Calculated properties

Compound; Space group; Case; Theory; Remark; Result
Mg3Y3CuSi2; P-62m; -; r2SCAN; -; electronic density of states near the Fermi level (within about 0.4 eV) 0.328 states/eV per atom
orthorhombic Pd2Sr3As3; Cmcm; (010) surface, 11.2 Å slab; HSE06; -; electronic density of states near the Fermi level (within about 0.2 eV) 0.403 states/eV per atom
Ir8V; -; film with its surfaces parallel to the (110) planes, film thickness ~11 Å, {100}-oriented with respect to the parent cubic axes, Co in place of the outermost Ir; PBEsol; -; "electronic density of states near the Fermi level (within about 0.2 eV) 1.278 states/eV per atom; degree of spin polarisation around EF -32.14 %; maximum local spin moment 1.407 μ_B"
PdPt2Ca4; -; film with its surfaces parallel to the (0001) planes, ≈8-Å-thick layer with the outermost Ca substituted by Sr, indices in the ordered crystal's lattice basis; r2SCAN; doubtful; WF 2.3 eV
PbZrO3; Imma; neutral O interstitial, 30-atom cell; r2SCAN; -; "total magnetization of the cell 2 μ_B; maximum local spin moment 1.074 μ_B"
hexagonal GaZn2Y; P63/mmc; (10-10) surface, 7.4 Å slab; r²SCAN+D3(BJ)-ATM; -; electronic density of states near the Fermi level (within about 0.2 eV) 0.442 states/eV per atom
Co2Cu5; R-3m; (11-20) surface, 3.7 Å film; LDA; -; magnetic moment per atom 0.5 μB per atom
Y3Sc3IrTe2; P31m; -; BLYP; -; electronic density of states near the Fermi level (within about 0.4 eV) 1.037 states/eV per atom